Computed values

YZr3N4 in P4/mmm | r2SCAN | volume: 13 Å³/atom